PBEsol ΔSCF on r²SCAN+rVV10 geometries predicts that a C atom (in a molecule with no bond to the surface; bonded to 3 H and Si; C-Si 1.87 Å) of intact adsorbed SiMe3(OEt) on Ru(0001), with a quarter layer of O in hcp hollows (2×2) (coverage 0.99 per nm²) (remark: its lab check passed, but had no case like this) has a binding energy of the C 1s photoemission line (zero at the Fermi level, calibrated using one measured line) of 283.73 eV.
r²SCAN with semicore states predicts that an O atom (bonded to 4 Zn at 1.96 to 2.19 Å) in amorphous In-Zn mixed oxide with a molar In-to-Zn ratio of 1:5 (non-defective cell, melt-quench realization 6) (remark: such values missed their lab check; a learned potential made the glass) has a ¹⁷O quadrupole coupling C_Q (eQV_zz/h) of -2.07 MHz.
r²SCAN with semicore states predicts that an O atom (bonded to 2 In and 2 Zn at 1.93 to 2.20 Å) in amorphous multicomponent oxide with In, Ga and Zn cations in a mole ratio of 2:1:1 (non-defective cell, melt-quench realization 8) (remark: such values missed their lab check; a learned potential made the glass; the sign means little, as η is near 1) has a ¹⁷O quadrupole coupling C_Q (eQV_zz/h) of -0.64 MHz.
TASK on r²SCAN geometries gives MgZnO2 (Pmc21) with H on 6.25% of the O sites (2.6×10²¹ cm⁻³) (ordered alloy, periodic array of neutral dopants, site beside 2 Mg and 2 Zn, at the undoped r2SCAN lattice, site symmetry m, no spin-orbit coupling) (remark: not checked against measurements; another form is close in energy, and other methods may prefer it) an εF − εc for the undoped host with a jellium background at matched electron concentration of 1.511 eV.
PBEsol predicts that yttrium at the Σ5 (210)[001] symmetric tilt grain boundary in bcc molybdenum (0.89 nm² per solute atom) (remark: the same calculation in r2SCAN missed its lab check) has a ΔE_seg for the most stable segregation site, bulk Mo substitutional reference (negative = attractive) of -1.38 eV.
r2SCAN gives an O atom (bonded to 3 In and 1 Zn; 3.86 Å from the defect) at an O vacancy (charge 0; the missing O was bonded to 2 In, 1 Ga and 1 Zn; nearest metals In at 1.7 Å, In at 1.9 Å, Zn at 2.6 Å, Ga at 3.2 Å and Ga at 3.3 Å) in amorphous multicomponent oxide with In, Ga and Zn cations in a mole ratio of 5:1:3 (remark: such values missed their lab check; a learned potential made the glass; the sign means little, as η is near 1) a ¹⁷O quadrupole coupling C_Q (eQV_zz/h) of -3.43 MHz and a quadrupolar asymmetry parameter ηQ of 0.96.
r²SCAN+rVV10//rev-vdW-DF2 predicts that the bond scission step SiH3N(CH3)2* → SiH2N(CH3)2* + H* on the Ni/Si-terminated (111) facet of NiSi decorated with Ni adatoms at 7.8 nm⁻² (cell cross-section 1.16 nm^2) (remark: the same calculation in rev-vdW-DF2 missed its lab check on clean surfaces' barriers) has a transition-state energy referenced to the vapour-phase reactant of -2.80 eV.
LC-ωPBE-D3(BJ)/SMD//B3LYP-D4 gives the wet-etch step in which aqueous F⁻ with NH4⁺ cleaves the Si-Si bond of SiH(OH)2-SiH3 (cluster model of Si) (3 additional explicit water molecules, 1 M preassociated etchant, associative pathway) (remark: this method missed its lab check; in ωB97M-V/SMD it lies below a neighboring minimum, so is no barrier from that side) a ΔG‡ for H transfer via TS3 measured from the separated reactants at 25 °C of 44.9 kJ/mol.
harmonic transition-state theory on r²SCAN+rVV10//rev-vdW-DF2 gives the reaction Al(EtCp)(CH3)* → Al(CH3)* + (EtCp)* on Al-terminated NiAl(100) (remark: the same calculation in rev-vdW-DF2 missed its lab check on barriers; an adsorbate's ring lies on the surface, and has nearly left its metal) a log₁₀ of the forward rate constant kf (s⁻¹) at 200 °C of 9.9, a log₁₀ of the forward rate constant kf (s⁻¹) at 300 °C of 10.5 and a log₁₀ of the forward rate constant kf (s⁻¹) at 400 °C of 11.0.
DD-PBE0 on HSE06 geometries gives Au on Si's site next to Ga on Si's site in diamond cubic Si in Fd-3m (charge +1, spin 1/2, about Cs symmetry, nucleus: Si with 3 Si at 2.34 to 2.37 Å and 1 Ga at 2.39 Å, 6.12 Å from the atom with the most spin) a N↑ − N↓ in the atom's Voronoi cell of 0.033 electrons.
r2SCAN gives vacancy-mediated migration of calcium in tetragonal dititanium nitride in P42/mnm, No. 136 (Ti sublattice, paired with V_Ti, rich limits at the elemental references or the onset of spontaneous vacancy formation, other compounds not considered) (remark: this method missed its lab check; diffusion in real samples may be far faster) a Q with thermal equilibrium vacancies (Ti-rich limit) of 5.94 eV and a Q with thermal equilibrium vacancies (N-rich limit) of 3.73 eV.
optB88-vdW//rev-vdW-DF2 gives the reaction CH3CO* → CH2CO* + H* on Al/Ru-terminated RuAl(110) (remark: the same calculation in rev-vdW-DF2 missed its lab check) an Ea from the adsorbed reactant of 0.59 eV.